First-principles data

Crystal & Case & Functional & Remark & Shortest bond from adsorbate Mo to surface Mo [Å] & Shortest bond from adsorbate C to surface Mo [Å] & Longest C-C bond length within the adsorbate [Å] & Longest Mo-C bond length within the adsorbate [Å] \\
\hline
Mo(cyclo[CCHCHCHCHCH]) adsorbed on Mo(321) precovered with 7.2 C per nm² & 1.11 nm² cell & rev-vdW-DF2 & the surface itself rearranges; the layer rearranges into a higher form than its reference, and a lower one may exist & 2.57 & 2.19 & 1.51 & 2.33 \\